Calculated properties

Compound  Space group  Functional  Result
La11Ni4Ge6  C2/m  r²SCAN  Ge 4s orbital occupancy per atom 1.4; E$_F$-referenced center of mass of the occupied Ge 4s partial DOS -7.90 eV; Ge 4p orbital occupancy per atom 3.1; E$_F$-referenced center of mass of the occupied Ge 4p partial DOS -1.68 eV
Mg4AuGa3  P4/mmm  r²SCAN  Au 5d orbital occupancy per atom 9.8; E$_F$-referenced center of mass of the occupied Au 5d partial DOS -5.16 eV; Ga 4s orbital occupancy per atom 1.6; E$_F$-referenced center of mass of the occupied Ga 4s partial DOS -6.02 eV; Ga 4p orbital occupancy per atom 2.9; E$_F$-referenced center of mass of the occupied Ga 4p partial DOS -2.99 eV
C15 ScNi$_2$  -  r²SCAN  Sc 3d orbital occupancy per atom 2.0; E$_F$-referenced center of mass of the occupied Sc 3d partial DOS -2.39 eV; Ni 3d orbital occupancy per atom 8.9; E$_F$-referenced center of mass of the occupied Ni 3d partial DOS -2.14 eV
MnFe$_3$Al  P2$_1$/c, No. 14  r²SCAN  Mn 3d orbital occupancy per atom 5.8; E$_F$-referenced center of mass of the occupied Mn 3d partial DOS -2.23 eV; Fe 3d orbital occupancy per atom 6.8; E$_F$-referenced center of mass of the occupied Fe 3d partial DOS -2.39 eV; Al 3p orbital occupancy per atom 2.7; E$_F$-referenced center of mass of the occupied Al 3p partial DOS -3.58 eV
CuMnNp$_2$O$_8$  P$\bar{1}$, No. 2  r²SCAN+U  Np 5f orbital occupancy per atom 3.6; band center ε_5f − E$_{VBM}$ of occupied Np states -1.85 eV; O 2p orbital occupancy per atom 4.7; band center ε_2p − E$_{VBM}$ of occupied O states -3.26 eV
BaIrGa$_3$  Pm$\bar{3}$m, No. 221  r²SCAN  Ga 4p orbital occupancy per atom 2.1; E$_F$-referenced center of mass of the occupied Ga 4p partial DOS -3.69 eV
VAs  Cmcm, No. 63  r²SCAN  V 3d orbital occupancy per atom 4.0; E$_F$-referenced center of mass of the occupied V 3d partial DOS -2.21 eV; As 4s orbital occupancy per atom 1.6; E$_F$-referenced center of mass of the occupied As 4s partial DOS -12.07 eV; As 4p orbital occupancy per atom 3.6; E$_F$-referenced center of mass of the occupied As 4p partial DOS -4.44 eV
TiMnCo2Pt2Al2  P-4m2  r²SCAN  Ti 3d orbital occupancy per atom 2.9; E$_F$-referenced center of mass of the occupied Ti 3d partial DOS -2.91 eV; Mn 3d orbital occupancy per atom 5.6; E$_F$-referenced center of mass of the occupied Mn 3d partial DOS -2.97 eV; Co 3d orbital occupancy per atom 7.9; E$_F$-referenced center of mass of the occupied Co 3d partial DOS -2.35 eV